{"formula": "cubic Rb2GeF6", "sg": "Fm-3m", "xc": "DFT-r2SCAN", "high-frequency dielectric constant ε∞ (r2SCAN)": 1.99}
{"formula": "B2O6TaTl", "sg": "Pmn21", "xc": "DFT-r2SCAN", "high-frequency dielectric constant ε∞ (r2SCAN)": 3.63}
{"formula": "Cs2PSe5", "sg": "P-1", "xc": "DFT-r2SCAN", "high-frequency dielectric constant ε∞ (r2SCAN)": 4.60}
{"formula": "Cu2ZnCl4", "sg": "I-42m", "xc": "DFT-r2SCAN", "high-frequency dielectric constant ε∞ (r2SCAN)": 3.73}
{"formula": "Br7Cs2Tl5", "sg": "R-3m", "xc": "DFT-r2SCAN", "high-frequency dielectric constant ε∞ (r2SCAN)": 4.57}
{"formula": "BaCdO2", "sg": "Pnma", "xc": "DFT-r2SCAN", "high-frequency dielectric constant ε∞ (r2SCAN)": 4.65}
{"formula": "Br6CaSr2", "sg": "Pbcn", "xc": "DFT-r2SCAN", "high-frequency dielectric constant ε∞ (r2SCAN)": 2.93}
{"formula": "cubic cesium hexabromostannate", "xc": "DFT-r2SCAN", "high-frequency dielectric constant ε∞ (r2SCAN)": 3.37}
{"formula": "Li2O4TiZn", "sg": "C2221", "xc": "DFT-r2SCAN", "high-frequency dielectric constant ε∞ (r2SCAN)": 3.32}
{"formula": "Cs2NiO4", "sg": "Pnma", "xc": "DFT-r2SCAN", "high-frequency dielectric constant ε∞ (r2SCAN)": 3.66}
{"formula": "Ca3Cl3P", "sg": "Pm-3m", "xc": "DFT-r2SCAN", "high-frequency dielectric constant ε∞ (r2SCAN)": 4.07}
{"formula": "AlH6LiMg", "sg": "P321", "xc": "DFT-r2SCAN", "high-frequency dielectric constant ε∞ (r2SCAN)": 3.75}
{"formula": "AgB2O6Pa", "sg": "R-3", "xc": "DFT-r2SCAN", "high-frequency dielectric constant ε∞ (r2SCAN)": 3.84}
{"formula": "Fr2KYCl6", "sg": "I4/m", "xc": "DFT-r2SCAN", "high-frequency dielectric constant ε∞ (r2SCAN)": 2.57}
{"formula": "AsNaS2", "sg": "P21/c", "xc": "DFT-r2SCAN", "high-frequency dielectric constant ε∞ (r2SCAN)": 5.27}
{"formula": "imiterite Ag2HgS2", "xc": "DFT-r2SCAN", "high-frequency dielectric constant ε∞ (r2SCAN)": 9.24}
{"formula": "AlF6Li2Na", "sg": "I41/acd", "xc": "DFT-r2SCAN", "high-frequency dielectric constant ε∞ (r2SCAN)": 1.85}
{"formula": "BaSrIrH5", "sg": "P-4m2", "xc": "DFT-r2SCAN", "high-frequency dielectric constant ε∞ (r2SCAN)": 6.72}
{"formula": "Cs5N3Se2", "sg": "I4/mcm", "xc": "DFT-r2SCAN", "high-frequency dielectric constant ε∞ (r2SCAN)": 3.23}
{"formula": "lithium tetraborate (Li2B4O7)", "sg": "C2", "xc": "DFT-r2SCAN", "high-frequency dielectric constant ε∞ (r2SCAN)": 2.86}
{"formula": "BaCa2Br6", "sg": "P-31m", "xc": "DFT-r2SCAN", "high-frequency dielectric constant ε∞ (r2SCAN)": 2.93}
{"formula": "lithium tetrafluoroaluminate (LiAlF4)", "sg": "I-4m2", "xc": "DFT-r2SCAN", "high-frequency dielectric constant ε∞ (r2SCAN)": 1.85}
{"formula": "PbBi2S4", "sg": "C2/m", "xc": "DFT-r2SCAN", "high-frequency dielectric constant ε∞ (r2SCAN)": 12.27}
{"formula": "zircon-type LuPO4", "sg": "I41/amd", "xc": "DFT-r2SCAN", "high-frequency dielectric constant ε∞ (r2SCAN)": 3.16}
{"formula": "HKO6P2", "sg": "C2", "xc": "DFT-r2SCAN", "high-frequency dielectric constant ε∞ (r2SCAN)": 2.24}
{"formula": "BPS3", "sg": "P213", "xc": "DFT-r2SCAN", "high-frequency dielectric constant ε∞ (r2SCAN)": 4.63}
{"formula": "KN3Si2", "sg": "Cmc21", "xc": "DFT-r2SCAN", "high-frequency dielectric constant ε∞ (r2SCAN)": 4.18}
{"formula": "AuNaSe2", "sg": "P21/c", "xc": "DFT-r2SCAN", "high-frequency dielectric constant ε∞ (r2SCAN)": 8.75}
{"formula": "CuLu3S7Si", "sg": "P63", "xc": "DFT-r2SCAN", "high-frequency dielectric constant ε∞ (r2SCAN)": 6.96}
{"formula": "RbBiF6", "sg": "Fm-3m", "xc": "DFT-r2SCAN", "high-frequency dielectric constant ε∞ (r2SCAN)": 1.69}
{"formula": "scheelite-type silver pertechnetate", "sg": "I41/a", "xc": "DFT-r2SCAN", "high-frequency dielectric constant ε∞ (r2SCAN)": 5.12}
{"formula": "B2BiNaO6", "sg": "R-3", "xc": "DFT-r2SCAN", "high-frequency dielectric constant ε∞ (r2SCAN)": 3.73}